{"compound": "Pca2₁ Hf0.5Zr0.5O2 with 6.25% Y on cation sites, compensated by vacancies on 1.56% of O sites", "system": "Hf15Zr15Y2O63 SQS (one configuration), (001) film, in-plane strain +1% biaxial, single domain, long axis labelled 1, polarization axis labelled 3 with its sense taken from the fluorite parent", "method": "r2SCAN+rVV10", "remark": "not checked against measurements", "effective thin-film piezoelectric coefficient d33,f (substrate-clamped, along the surface normal) [pm/V]": -4.68}
{"compound": "wurtzite AlN alloyed with Lu at 8.33% of the cation sites", "system": "(0001) film, biaxial strain ε = +1%, one Al44Lu4N48 quasirandom cell, no domain walls", "method": "LDA", "remark": "the same calculation in r2SCAN+rVV10 missed its lab check", "effective thin-film piezoelectric coefficient d33,f (substrate-clamped, along the surface normal) [pm/V]": 7.22}
{"compound": "wurtzite GaN with Gd on 16.7% of the cation sites", "system": "(0001) film at 0% biaxial strain, one quasi-random Ga40Gd8N48 cell, single domain", "method": "r2SCAN+rVV10", "remark": "this method missed its lab check", "effective thin-film piezoelectric coefficient d33,f (substrate-clamped, along the surface normal) [pm/V]": 4.17}
{"compound": "wurtzite GaN alloyed with La at 8.33% of the cation sites", "system": "(0001) film, biaxial strain ε = -1%, one Ga44La4N48 quasirandom cell, no domain walls", "method": "r2SCAN+rVV10", "remark": "this method missed its lab check", "effective thin-film piezoelectric coefficient d33,f (substrate-clamped, along the surface normal) [pm/V]": 2.26}
{"compound": "Pca2₁ ZrO2 with 6.25% Ga on cation sites, compensated by vacancies on 1.56% of O sites", "system": "Zr30Ga2O63 SQS (one configuration), (001) film, in-plane strain +2% biaxial, single domain, long axis labelled 1, polarization axis labelled 3 with its sense taken from the fluorite parent", "method": "LDA", "remark": "not checked against measurements", "effective thin-film piezoelectric coefficient d33,f (substrate-clamped, along the surface normal) [pm/V]": -5.74}
{"compound": "wurtzite Al0.75Sc0.25N with Y on 16.7% of the cation sites", "system": "(0001) film at -2% biaxial strain, one quasi-random Al28Sc12Y8N48 cell, single domain", "method": "GGA-PBEsol", "remark": "the same calculation in r2SCAN+rVV10 missed its lab check", "effective thin-film piezoelectric coefficient d33,f (substrate-clamped, along the surface normal) [pm/V]": 10.29}
{"compound": "Pca2₁ Hf0.5Zr0.5O2 with 12.5% Ga on cation sites, compensated by vacancies on 3.12% of O sites", "system": "Hf14Zr14Ga4O62 SQS (one configuration), (111) film, in-plane strain 0% biaxial, single domain, long axis labelled 1, polarization axis labelled 3 with its sense taken from the fluorite parent", "method": "r²SCAN", "remark": "not checked against measurements; the polar phase is strongly distorted", "effective thin-film piezoelectric coefficient d33,f (substrate-clamped, along the surface normal) [pm/V]": -3.00}
{"compound": "Pca2₁ Hf0.5Zr0.5O2 with 6.25% Ce on the cation sites", "system": "Hf15Zr15Ce2O64 SQS (one configuration), (111) film, in-plane strain 0% biaxial, single domain, long axis labelled 1, polarization axis labelled 3 with its sense taken from the fluorite parent", "method": "LDA", "remark": "not checked against measurements", "effective thin-film piezoelectric coefficient d33,f (substrate-clamped, along the surface normal) [pm/V]": -2.12}